Computed values

## tetragonal ZrGa₃SiTe (space group P4/nmm)
r2SCAN results
width of the photon-energy interval showing hyperbolic behaviour: 0.05 eV
chroma C*: 1
CIE L*: 86
color coordinate a*: 0.00
b* value: 1
lowest of the three principal plasma energies: 2.14 eV

## trigonal BaPb₃Sn₂ (space group P3̄m1), wavelength: 689, thickness: 10
r2SCAN results
lowest of the three principal plasma energies: 2.72 eV
ratio of the second-largest to the largest principal plasma energy: 1
reflectivity at 689 nm: 66 %
localized surface plasmon resonance quality factor −ε_1/ε_2 at 689 nm: 0.30
CIE L*: 87
color coordinate a*: -1